Calculated properties

EAM (force field) run on tetragonal Au5Ni (space group P4/mmm, #123) finished: volume per atom = 16.0 Å³ per atom
HSEsol run on PtAu2Zn (space group I-4m2) finished: theoretical band gap = 0.00 eV
r²SCAN run on orthorhombic MgCu2SiS2Se2 (space group Fmm2, #42) finished: maximum first-shell bond length around sulfur = 2.482 Å
r²SCAN run on Na2ThSb2 (space group P-3m1) finished: lowest zone-center optical phonon frequency (negative if imaginary) = 91.04 cm⁻¹, mean electronic dielectric constant ε_∞ = 10.25, direction-averaged n(0) = 3.201
TASK run on Sn2Ge2STe3 (space group R3m), -1.5% biaxial strain in the (0001) plane finished: theoretical band gap = 0.53 eV
LDA run on monoclinic C3IN (space group P2_1/m, #11) (remark: without LO-TO splitting) finished: highest optical phonon frequency at Γ = 2280 cm⁻¹
r²SCAN run on monoclinic ordered Mg1.5Cd0.5Rh2Ge (space group Cm, #8) finished: volume per atom = 17.0 Å³ per atom
r²SCAN run on Mg2PbSiBi4 (space group I-4) finished: lowest zone-center optical phonon frequency (negative if imaginary) = 24.05 cm⁻¹
PBEsol run on tetragonal La2RhSe (space group P4/mmm, #123) finished: Debye temperature from elastic constants = 216.6 K
PBEsol run on monoclinic NiRhCu8 (space group P2/m, #10) finished: average distance between Ni and its 12 nearest neighbours = 2.539 Å, average distance between Rh and its 12 nearest neighbours = 2.550 Å
r2SCAN+rVV10 run on rhombohedral Ca3Ta2O8 (space group R-3m, #166) finished: formation enthalpy = -3.22 eV/atom
DD-PBE0 run on cubic NaSrSb (space group F-43m, #216), cell parameters taken from NaSrAs finished: theoretical band gap = 2.38 eV